Formula & Space group & Method & Remark & Enthalpy of mixing ΔH_mix from the P4/mmm end members Co2NiAl3 and Co2NiIn3 [meV per atom] \\
\hline
tetragonal ordered Co2NiAl1.5In1.5 & I4/mmm & AM05 & doubtful: it includes the strain energy of another functional's geometry & 77.62 \\